DFT results

pristine Pd(111), surface Pd atom (bonded to 9 Pd, and to C of the adsorbate; 0.1 Å above the adsorbate-free surface's top heavy atom; one of 2 alike) beside intact adsorbed Mo(CO)6, adsorption density 0.95 nm⁻²
functional: r2SCAN ΔSCF on r2SCAN+rVV10 geometries
remark: its lab check passed, but had no case like this; at best metastable, as a reacted form is lower
Pd 3d5/2 BE (vs. E<sub>F</sub>, one-point calibration to experiment): 335.90 eV
Pd 3d5/2 chemical shift referenced to the substrate's own Pd 3d5/2 line: 0.82 eV
Pd 3d5/2 XPS shift due to initial-state effects, measured from the substrate's own peak: 0.38 eV
core-hole screening contribution to the Pd 3d5/2 BE shift relative to the substrate signal: 0.44 eV